Within HISS, NiIn2 (Fm-3m) is found to have a bulk modulus of 96 GPa.